Calculated properties

BEEF-vdW predicts that NiAs-type AlAs (P63/mmc) (+2% uniaxial strain along [0001], other dimensions held) has a N(E) within ~0.2 eV of E_F of 0.235 states/eV per atom, an average Fermi velocity of 6.141 10⁵ m/s, a total energy per atom referenced to zero strain of 2.994 meV/atom and a uniaxial normal stress (compression negative) of 2.482 GPa.